Within DFT (r2SCAN), Ba2Pd3Ga4Ge (P-4m2) is found to have a formation energy from the elements of -0.6 eV/atom.

Li2NpSe3 (Cmmm) was studied in DFT (r2SCAN), where its maximum integrated spin magnetization within an atomic sphere equals 3.04 μB.